Simulation summary

RPBE//r2SCAN+rVV10 run on otherwise H-terminated 4H-SiC(0001) with bilayer steps, reaction SiHCl3(g) → SiCl3* + H* (dissociative adsorption; SiCl3 goes to the Si atom and H to the C atom) at an atom of a step's edge and a top atom bonded to it (bare C and bare Si), 2.62 nm² cell (remark: not checked against measurements) finished: adsorption energy before reaction (negative if bound) = 0.17 eV, reaction energy (from the separated reactants to the product) = -2.02 eV
r2SCAN+rVV10 run on polar orthorhombic ZrO2 (space group Pca2_1) with 6.25% of the cations replaced by Al and 3.12% by W, stress-free, one quasi-random Zr29Al2WO64 cell, single domain, axis 1 the long one and 3 along the polarization as counted from fluorite (remark: not checked against measurements) finished: piezoelectric constant d33,f of a clamped film (along c) = -6.32 pm/V
r2SCAN + harmonic transition-state theory run on Si dangling-bond defect of the Si_2O≡Si type near the interface of HfO2 on Si(001), 0.6 Å into the Si from interface 2, the lower (001) face of Si against HfO2, total charge +1, reaction: Si-H + H on an anion → bare Si + H2 (remark: one path at one site in one model; the reactants have a lower arrangement; only H's modes are counted, with one too many at the saddle; no tunnelling; the same calculation in HSE06 missed its lab check) finished: kinetic isotope effect on the forward rate, hydrogen over deuterium (at 125 °C) = 2.5, kinetic isotope effect on the forward rate, hydrogen over deuterium (at 400 °C) = 1.6
transition-state theory on rev-vdW-DF2//r2SCAN+rVV10 run on bare cobalt(0001), reaction Ru(EtCp)2 → C14H17Ru* + H* (by C-H scission; Ru(EtCp)2 = bis(ethylcyclopentadienyl)ruthenium) at a full inhibitor layer of bis(dimethylamino)dimethylsilane (bound by SiMe2(NMe2)2 → SiC6H17N2* + ½ H2; 0.7 per nm²), 1.47 nm² cell, gas at 10 Pa (remark: not checked against measurements; no path to this product was searched; the inhibitors move aside, over an unknown barrier; with estimated vibrations) finished: log10 of the net rate per site in s⁻¹, ignoring competing reactions (150 °C) = 4.2, log10 of the net rate per site in s⁻¹, ignoring competing reactions (250 °C) = 4.1, log10 of the net rate per site in s⁻¹, ignoring competing reactions (350 °C) = 3.8
HSE06//r2SCAN+rVV10 run on Ge(111), with one H on each top Ge atom (remark: a thin slab's edges, which may be those of its other face) finished: valence band maximum relative to the vacuum level = -4.68 eV, conduction band minimum relative to the vacuum level = -3.53 eV
DD-r2SCAN + one-dimensional multiphonon theory with HSE06 coupling run on m-ZrO2, chromium at the zirconium position (Cr_Zr), net spin 3 μB at charge -1 and 4 μB at charge -2 (remark: one vibration describes it poorly; such values missed their lab check badly, and real capture can be far faster) finished: direct multiphonon capture cross-section at 300 K (electron capture at charge -1) = 3e-17 cm²
scalar-relativistic r2SCAN run on an isolated pair of neutral Cs and Lu atoms, lowest electronic state found, the interaction energy over the bare nuclei's repulsion (remark: not checked against measurements) finished: screening function (0.9 Å apart) = 0.00746, screening function (1 Å apart) = 0.00536, screening function (1.1 Å apart) = 0.00390, screening function (1.2 Å apart) = 0.00288, screening function (1.3 Å apart) = 0.00215, screening function (1.4 Å apart) = 0.00160
RPBE//rev-vdW-DF2 run on the reaction CHC* → C2* + H* on Si-terminated ZrSi2(021) (axes c < a < b) (remark: not checked against measurements) finished: reaction energy (each species adsorbed separately) = 0.05 eV